| crystal | symmetry | functional | remark | energy of mixing from Sc4AsS3 and Al4AsS3 in the I4/mmm structure [meV/atom] |
|---|---|---|---|---|
| ScAl3AsS3 | Immm, No. 71 | PBEsol | doubtful: the cell and its end members may not have kept one structure | 92.58 |